Calculated properties

* BaY<sub>2</sub>O<sub>4</sub> (Cmcm, orthorhombic), neutral v<sub>Y</sub> defect, vs. pure elements, 28 atoms/cell: LDA (remark: doubtful: it includes the strain energy of another functional's geometry) defect formation energy 13.40 eV
* YB (Cmcm, orthorhombic), neutral H<sub>i</sub> defect, 36-atom simulation cell, B-rich chemical potentials: LDA (remark: doubtful: it includes the strain energy of another functional's geometry) defect formation energy -1.02 eV
* InGa2Te4 (I-4), neutral Ga-on-In antisite, 35-atom cell, from the pure elements: PBEsol defect formation energy -0.02 eV
* SnSi<sub>3</sub> (P3m1, trigonal), neutral v<sub>Si</sub> defect (site 4 of 9), 36-atom simulation cell, Si-rich chemical potentials: LDA (remark: doubtful: it includes the strain energy of another functional's geometry) defect formation energy 3.48 eV
* Ti3TaRu4 (P4/mmm), neutral Ta-on-Ti antisite (8-fold site), 32-atom cell, from the pure elements: PBEsol defect formation energy 0.87 eV
* Ga<sub>8</sub>P<sub>3</sub>As<sub>2</sub>Sb<sub>3</sub> (P3m1, trigonal), neutral v<sub>Ga</sub> defect (next to 4 P), vs. pure elements, 48 atoms/cell: r2SCAN defect formation energy 4.17 eV
* Nb<sub>2</sub>MoCu (P4/mmm, tetragonal), neutral Cu<sub>Nb</sub> defect, vs. pure elements, 32 atoms/cell: PET-MAD-S 1.6 (machine-learned potential) defect formation energy 1.05 eV
* MgCd2HgSe4 (Pmm2), neutral Cd-on-Hg antisite, 32-atom cell, from the pure elements: PET-OMAD-S (machine-learned potential) defect formation energy -0.75 eV
* Mg<sub>2</sub>CrMn<sub>3</sub>S<sub>8</sub> (R-3m, rhombohedral), neutral v<sub>S</sub> defect (next to 1 Cr, 1 Mg and 2 Mn), vs. pure elements, 28 atoms/cell: PBEsol defect formation energy 2.69 eV
* Al5P4Sb (Cm), neutral Al vacancy (site 3 of 5), 50-atom cell, from the pure elements: r²SCAN+D3(BJ)-ATM defect formation energy 3.39 eV
* NiAl (I41/amd), neutral Al vacancy, 36-atom cell, Ni-rich: SOGGA (remark: doubtful: it includes the strain energy of another functional's geometry) defect formation energy 1.32 eV
* ScGaAl<sub>6</sub>N<sub>8</sub> (Pm, monoclinic), neutral v<sub>Al</sub> defect (site 1 of 6), vs. pure elements, 32 atoms/cell: PBEsol (remark: doubtful: the cell, or its vacuum, may be too small for this result) defect formation energy 8.26 eV
* Pd<sub>4</sub>GaAl<sub>3</sub> (R3, rhombohedral), neutral v<sub>Ga</sub> defect, vs. pure elements, 32 atoms/cell: MACE-MPA-0 (machine-learned potential) defect formation energy 1.89 eV
* ScAl<sub>2</sub>N<sub>3</sub> (P-6m2, hexagonal), neutral v<sub>Al</sub> defect (site 3 of 3), vs. pure elements, 48 atoms/cell: SevenNet-0 (machine-learned potential) defect formation energy 5.15 eV
* V3Cr3Mn2 (Pmmm), neutral V vacancy (site 3 of 3), 32-atom cell, from the pure elements: PBEsol defect formation energy 3.90 eV
* IrAu<sub>2</sub>Zn<sub>5</sub> (C2/m, monoclinic), neutral v<sub>Au</sub> defect, vs. pure elements, 32 atoms/cell: LDA (remark: doubtful: it includes the strain energy of another functional's geometry) defect formation energy 1.46 eV
* Al<sub>5</sub>BN<sub>3</sub>As<sub>3</sub> (P3m1, trigonal), neutral B<sub>Al</sub> defect (site 1 of 5), vs. pure elements, 48 atoms/cell: vdW-DF3-opt1 (remark: doubtful: it includes the strain energy of another functional's geometry) defect formation energy 3.47 eV
* Ni<sub>7</sub>Al<sub>3</sub> (C2/m, monoclinic), neutral Al<sub>Ni</sub> defect (site 2 of 4), 30-atom simulation cell, Ni-rich chemical potentials: PBEsol defect formation energy 1.68 eV
* Cd<sub>3</sub>Zn<sub>3</sub>S<sub>4</sub>Te<sub>2</sub> (P3m1, trigonal), neutral v<sub>Te</sub> defect (site 2 of 2), vs. pure elements, 36 atoms/cell: r²SCAN+rVV10 defect formation energy 3.25 eV
* La3PdGe3 (Imm2), neutral Ge vacancy (next to 2 Ge), 35-atom cell, from the pure elements: r2SCAN defect formation energy 1.96 eV
* In<sub>2</sub>GaAl<sub>3</sub>Sb<sub>6</sub> (Pmm2, orthorhombic), neutral v<sub>In</sub> defect, vs. pure elements, 48 atoms/cell: r²SCAN+rVV10 (remark: doubtful) defect formation energy 2.50 eV
* YCuSi (Pmmm), neutral B interstitial, 24-atom cell, from the pure elements: PET-OMAD-S (machine-learned potential) defect formation energy 0.81 eV
* Zr<sub>2</sub>Nb<sub>2</sub>C<sub>3</sub> (R-3m, rhombohedral), neutral Nb<sub>Zr</sub> defect, vs. pure elements, 28 atoms/cell: optB88-vdW (remark: doubtful: it includes the strain energy of another functional's geometry) defect formation energy 0.35 eV
* ZrTa<sub>2</sub>C<sub>3</sub> (I4/mmm, tetragonal), neutral v<sub>C</sub> defect (next to 2 Ta and 4 Zr), vs. pure elements, 30 atoms/cell: SevenNet-l3i5 (machine-learned potential) defect formation energy 0.78 eV